Simulation summary

indium antimonide-IV (Cmcm), selenium incorporated on the antimony sublattice (Se_Sb) (6-fold site), 1 out of 12
functional: r2SCAN meta-GGA
remark: doubtful: this method may have relaxed the cell to another structure than the given one
energy of substitution: -0.93 eV

Al1 Mg1 Pt6 (P4/mmm), neutral platinum-on-aluminum antisite (Pt_Al), 32-site supercell, all Δμ = 0 relative to the elemental phases
functional: rev-vdW-DF2
remark: doubtful: it includes the strain energy of another functional's geometry
energy of formation: 3.25 eV

(11-20) Au3 Sr1 surface (R-3m), slab thickness = 7.0 Å
functional: vdW-DF3-opt1
E_vac − EF: 4.26 eV

Bi2OSF2 (Pmc21)
functional: SevenNet-0+D3(BJ) (machine-learned potential)
lowest ω_opt(Γ) (< 0 if imaginary): 25.49 1/cm

Ag2 Ge1 Hg1 O1 S1 Te2 (P1)
functional: DFT (PBEsol)
heat of formation: -0.24 eV per atom

Ba1 F8 Sr2 Zn1 (P2/m), neutral strontium vacancy (V_Sr), simulation box of 36 atoms
functional: AM05
total magnetic moment per cell: 2 μ_B
maximum spin magnetic moment on a single atom: 0.160 μ_B

B2 Fe3 Pu1 (P6/mmm), lanthanum incorporated on the plutonium sublattice (La_Pu), 25% La substitution
functional: r2SCAN meta-GGA
remark: doubtful: the cells may be in different spin or electronic states, so their differences needn't come from the stated change
density of states N(E) averaged over approximately EF ± 0.4 eV: 1.016 states/eV per atom
near-EF spin polarization: 28.95 %
total magnetic moment per cell: 19 μ_B
maximum spin magnetic moment on a single atom: 5.056 μ_B

Ag4 Al1 Cu3 (P3m1), cadmium incorporated on the aluminum sublattice (Cd_Al), 1 out of 4
functional: vdW-DF3-opt2
remark: doubtful: it includes the strain energy of another functional's geometry
energy of substitution: 0.44 eV

(100) Al4 Mg1 Y1 surface (Immm), slab thickness = 6.7 Å
functional: DFT-LDA
E_vac − EF: 4.26 eV

Cs1 Cu1 La2 Se4 (Cmcm), neutral lanthanum vacancy (V_La), 32-site supercell, all Δμ = 0 relative to the elemental phases
functional: r2SCAN+D3(BJ)-ATM
remark: doubtful: it includes the strain energy of another functional's geometry
energy of formation: 8.03 eV

Mg4RhCu (I422), (100) surface, 12.6 Å film
functional: r2SCAN meta-GGA
E_vac − EF: 3.49 eV

O5 Ta1 V1 (P4/n), tungsten incorporated on the tantalum sublattice (W_Ta), 1 out of 4
functional: DFT (PBEsol)
a: 6.769 Å
unit-cell parameter c: 3.986 Å
average of the 6 shortest interatomic distances from the doping site: 1.930 Å
ΔV/V (per-atom volumes): -0.622 %